Within transition-state theory on rev-vdW-DF2//r2SCAN+rVV10 (no better than guessing on published processes), the initial uptake of RuO4 after the inhibitor 3-hexyne (100 Pa; a layer with a one-molecule gap in each cell wherever it stays) on pristine Cu(111) against a methylated amorphous SiO2 model of SiOCH bearing 2.8 Si-CH3 and 1.4 OH groups per nm² (precursor partial pressure 10 Pa) (remark: this method missed its lab check on sticking probabilities; first steps on ideal surfaces, not a film's selectivity; one patch of a glass that a learned potential made; the slab may have a lower form; this approach missed its lab check on selectivity; uptake on Cu(111) may be too high; uptake on SiOCH may be too low) is found to have a log10 of the uptake rate ratio of Cu(111) to SiOCH at 150 °C of 13.8, a log10 of the uptake rate ratio of Cu(111) to SiOCH at 250 °C of 11.9 and a log10 of the uptake rate ratio of Cu(111) to SiOCH at 350 °C of 10.6.